First-principles data

Sr$_{2}$ZrSi$_{2}$O$_{8}$ [P4bm] by DFT (PBE) → electron effective mass 0.49 m₀
Pb$_{3}$Sn$_{3}$WO$_{12}$ [R3] by DFT-LDA (remark: doubtful) → electron effective mass 1.75 m₀